(110)-oriented Mn3In2Sb3O14 surface in C2/m, outermost layer a half layer of O, subsurface O, from the bulk band edges / r²SCAN+U / valence band maximum below the vacuum level: 5.88 eV
(10-1)-oriented La2ScCrS6 surface in P21/c, outermost layer S, subsurface S and S, from the bulk band edges / r2SCAN meta-GGA / valence band maximum below the vacuum level: 5.81 eV
(110)-oriented ordered Mg0.2Cd0.8O surface in I-4, outermost layer a half layer of O, subsurface Cd and O, from the bulk band edges / r2SCAN meta-GGA / valence band maximum below the vacuum level: 5.79 eV
(101)-oriented Zr2FePdBi2 surface in I-42d, outermost layer a half layer of ZrBi, subsurface Pd, from the bulk band edges / r2SCAN meta-GGA / valence band maximum below the vacuum level: 3.90 eV
(100)-oriented Ba2Ge surface in Pnma, outermost layer Ba, subsurface Ba and 2 Ge, from the bulk band edges / HSE06 hybrid DFT (remark: The ionisation energy lies outside the usual range, so it may be wrong) / valence band maximum below the vacuum level: 1.86 eV
(010)-oriented AgInSeS surface in Cc, outermost layer InSeS, subsurface Ag, from the bulk band edges / HSE06 hybrid DFT / valence band maximum below the vacuum level: 6.16 eV
SrGaAlTe4 in P4/nbm, (210) surface, ending in Te over Sr (out of SrGaAl), Te, Te, GaAl (out of SrGaAl) and Te, from the bulk band edges / r²SCAN+rVV10 / valence band maximum below the vacuum level: 4.61 eV
Ca3Al2TiO8 in P21, (10-1) surface, ending in CaAl over O, from the bulk band edges / HSE06 hybrid DFT / valence band maximum below the vacuum level: 5.95 eV
(010)-oriented lithium sodium carbonate surface in P1, outermost layer Na, subsurface Na and O, from the bulk band edges / HSE06 hybrid DFT / valence band maximum below the vacuum level: 5.79 eV
(001)-oriented Ba3In2O6 surface in I4/mmm, outermost layer O, subsurface Ba, from the bulk band edges / r2SCAN meta-GGA / valence band maximum below the vacuum level: 4.42 eV
(101)-oriented Nb2RuPtSn2 surface in I-42d, outermost layer a half layer of NbSn, subsurface Pt, NbSn and Ru, from the bulk band edges / r2SCAN meta-GGA / valence band maximum below the vacuum level: 4.66 eV
(101)-oriented Ba3InP3 surface in Pnma, outermost layer Ba (out of Ba2P), subsurface BaP (out of Ba2P) and P, from the bulk band edges / r²SCAN+rVV10 / valence band maximum below the vacuum level: 2.47 eV